First-principles data

Task: estimate the r²SCAN+rVV10 result for CuFe2O4H (R-3m).
Answer: largest atomic moment 3.88 μB, magnetisation 0.00 T and lead of parallel spins over the best other order -43 meV per magnetic atom

Q: What does r²SCAN, from the Fermi surface give for Sc₃S₄ (I4/mmm)?
A: The mean plasma frequency is 3.62 eV.

Q: What does G0W0 with spin-orbit coupling give for NaNbO₂ (P6₃/mmc)?
A: The calculated band gap is 2.32 eV.

Task: estimate the anisotropic Eliashberg theory in r²SCAN result for HfZr7N8 (Fm-3m).
Answer: superconducting temperature by anisotropic Eliashberg theory in r2SCAN 14.1 K

Q: What does anisotropic Eliashberg theory in r²SCAN give for Zr₃Nb₂Os₃ (P6₃/mcm)?
A: The superconducting temperature by anisotropic Eliashberg theory in r2SCAN is 3.5 K.

Task: estimate the r²SCAN+rVV10 result for ordered HfTe₀.₅Se₀.₅ (P6̄m2).
Answer: shear modulus 74 GPa and Young's modulus 185 GPa

Q: What does PBEsol, with HSE06's band energies give for chalcopyrite-type CuPN₂ (carriers: holes)?
A: The acoustic phonons' share of the holes' resistance, to the nearest 5% is 5 % and the holes' density-of-states mass on HSE06's bands is 6.27 mₑ.

Task: estimate the DFT-r2SCAN result for LiAl₂VN₄ (Pmn2₁).
Answer: shear modulus 87 GPa and Young's modulus 218 GPa

Q: What does DFT-r2SCAN give for Pb₂In₂S₅ (C2/m)?
A: The energy of formation is -0.69 eV/atom.

Q: What does DFT-r2SCAN give for ordered PtSe₀.₂₅S₀.₇₅ (I4̄2m)?
A: The energy of formation is -0.49 eV/atom.

Task: estimate the DFT-r2SCAN result for LaYTi₂O₅S₂ (P4/nmm).
Answer: bulk modulus 131 GPa

Q: What does perturbation theory (r²SCAN) give for KGeSb (P6₃mc) (temperature: 300, bands: hse06, carriers: electrons, doping: 19)?
A: The electronic permittivity, as AMSET was given it is 10.2.

Task: estimate the DFT-HSE06 result for ZnIn₂SiAs₄ (I4̄).
Answer: calculated least direct gap 1.03 eV, density 5.21 g/cm³ and energy above competing phases 16 meV/atom

Q: What does r²SCAN+U give for Li₃UF₆ (Cmcm)?
A: The bulk modulus is 83 GPa.

Q: What does r²SCAN+rVV10 give for IrPdPt (P3̄m1)?
A: The ratio of the second-greatest to the greatest of the three principal plasma energies is 1, the share of sunlight that a flat surface absorbs is 19 %, the transmittance of daylight through a film 10 nm thick is 15 %, the plasmonic quality −ε1/ε2 at 633 nm is 1.07, the reflectance at 633 nm is 79 % and the contrast of the reflectance between polarisations at 633 nm is 4 points.

Task: estimate the rev-vdW-DF2 result for (NH₄)₂SiF₆ (I4/m).
Answer: density 2.07 g/cm³ and energy above competing phases -37 meV/atom
When (NH4)2SiF6 (α, cubic, Fm-3m) is measured, the density is 2.011 g/cm³.